Simulation summary

Compound  Symmetry  Case  Functional  Phonon frequency at which cumulative κ_lat reaches 50% of the total [cm⁻¹]  Phonon frequency at which cumulative κ_lat reaches 90% of the total [cm⁻¹]
Eu2(CN2)Cl2  C2/m, No. 12  T/K = 600  DFT (r2SCAN)  42  96